Computed values

Formula & Method & Result \\
\hline
hexagonal Co(0001)/cubic CdS(110) & r²SCAN+rVV10 & d$_{min}$ (film–substrate) 2.29 Å; interface dipole 0.85 eV \\
P-6m2 TaN(10-10) on R-3m NaHF2(01-12) & r²SCAN+rVV10 & d$_{min}$ (film–substrate) 2.30 Å; interface dipole 1.14 eV \\
P63/mmc Ti2AlC(0001) on R-3m Ca2Pt3O8(0001) & r²SCAN+rVV10 & d$_{min}$ (film–substrate) 1.98 Å \\
orthorhombic BaPd(010)/monoclinic MgGeO$_3$(110) & r²SCAN+rVV10 & d$_{min}$ (film–substrate) 2.54 Å; interface dipole -1.56 eV \\
H-phase Ti$_2$AlN(0001)/orthorhombic Sb$_2$Se$_3$(101) & r²SCAN+rVV10 & d$_{min}$ (film–substrate) 2.39 Å; interface dipole -0.40 eV \\
I41md NbAs(101) on P21/c NdPO4(010) & r²SCAN+rVV10 & d$_{min}$ (film–substrate) 2.14 Å; interface dipole 0.48 eV \\
cubic LaPb$_3$(110)/SiC(110) [F$\bar{4}$3m] & r²SCAN+rVV10 & d$_{min}$ (film–substrate) 2.30 Å; interface dipole -1.34 eV \\
body-centered cubic Nb(110)/cubic SrTiO$_3$(100) & r²SCAN+rVV10 & d$_{min}$ (film–substrate) 2.15 Å; interface dipole 0.63 eV \\